Simulation summary

At the DFT (LDA) level, CaTi2S4 (I41/amd) (remark: doubtful: it includes the strain energy of another functional's geometry) shows a relative energy E_rel (reference: P2/m structure) of 137.1 meV/atom.